First-principles data

[r2SCAN+rVV10] amorphous SiO2 with 1.4 free OH per nm², etch step (*O)3Si(OH) + HF(g) + NH3(g) → (*O)3SiF + H2O(g) + NH3(g) (HF replacing OH, with NH3 as the proton's relay), at the Si that starts bonded to O at 1.62, O at 1.64, O at 1.64 and O at 1.66 Å, whose 1.62 Å bond breaks, 1.45 nm² cell (remark: one patch of a glass that a learned potential made; one site of one small amorphous model; other bonds change too; the surface is metastable, as it has a lower form): zero-point energy correction to the reaction energy from separated reactants to separated products = 0.03 eV
[HSE06 hybrid DFT] monoclinic hafnium dioxide, calcium on the hafnium site neighboring fluorine at an interstitial site (Ca_Hf–F_i), net spin 1 μB at charge -2 and 0 μB at charge -3, in a metastable form at charge -3 (remark: one charge is never the lowest (negative U); such energies were too low in their lab check): vertical emission energy for radiative capture of an electron by the defect in charge state -2 = 1.55 eV, E_opt (vertical), electron photoionization to the conduction band from charge -3 = 4.91 eV